DFT results

| crystal | symmetry | system | method | directionally averaged hole effective mass (harmonic mean) [mₑ] |
|---|---|---|---|---|
| Zn₂Cd₂S₃Se | P3m1 | +2.4% [1-100] uniaxial strain | PBE+D3 | 0.374 |
| ordered Si₀.₅Ge₀.₅O₂ | P2₁/c | ε_biax = +1.5% in the (001) plane | GGA-PBEsol | 1.294 |